Formula	Space group	System	Functional	Result
Rb3SbBr6	Fm-3m	P = 6 GPa	r²SCAN	unit-cell parameter a 11.10 Å; D_calc 4.161 g cm⁻³; average nearest-neighbor distance 2.941 Å; minimum distance from Br to its nearest neighbors 2.667 Å; distance from bromine to the furthest atom in its first coordination sphere 2.667 Å; dilatation ΔV/V -20.35 %
Ge6Se5Te	C2/m	-2% biaxial strain in the (010) plane	MACE-MPA-0 (machine-learned potential)	total energy per atom referenced to zero strain 3.551 meV atom⁻¹; average in-plane normal stress (+ tensile, − compressive) -1.287 GPa
Ta3W2Mo3	Immm	+1.6% uniaxial strain along [010]	EAM (force field)	total energy per atom referenced to zero strain 3.688 meV atom⁻¹; stress along the uniaxial loading direction (positive for tension) 4.490 GPa
Pb6MoW3O18	R3	-	r²SCAN	D_calc 8.413 g cm⁻³; average nearest-neighbor distance 1.981 Å; unit-cell parameter a 10.12 Å; c-axis length 14.55 Å; average distance from the Pb site to its 12 nearest neighbors 3.027 Å
Fe3Ni7	C2/m	(001) in-plane biaxial strain of +1.5%	GGA-PBEsol	V/N 11 Å3/atom
LaPdPtGe2	I-4m2	lattice parameters set to CaPdPtGe2 values	GGA-PBEsol	mean density of states in a window of roughly ±0.2 eV centred on EF 0.649 states/eV per atom; modulus of rigidity (Hill average) 39.83 GPa; E_VRH 109.1 GPa; elastic stiffness c11 197.8 GPa; elastic stiffness c12 81.24 GPa; elastic stiffness c13 126.5 GPa
Sc2AuGa3	P3m1	+5.4% [0001]/[11-20] shear strain	r²SCAN	mean density of states in a window of roughly ±0.2 eV centred on EF 0.232 states/eV per atom; total energy per atom referenced to zero strain 11.54 meV atom⁻¹; shear stress 3.722 GPa
CaMoO3	I4/mcm	-	r²SCAN	R(589 nm) 72.81 %; n(589 nm) 0.256; Im(ñ) at 589 nm 1.480; n(193 nm) 1.591; Im(ñ) at 193 nm 0.390
Li2CaNb2O7	I4/mmm	-	GGA-PBEsol	hole effective mass mh* harmonically averaged over directions 1.665 m_e
Mg2AgAlS4	Aem2	-	LDA	CBM effective mass 0.22 m_e
SrPbCo4C4	I422	-	TASK	mean density of states in a window of roughly ±0.2 eV centred on EF 0.449 states/eV per atom
AgAuNiSn	P3m1	at 5 GPa	HSEsol	mean density of states in a window of roughly ±0.2 eV centred on EF 0.261 states/eV per atom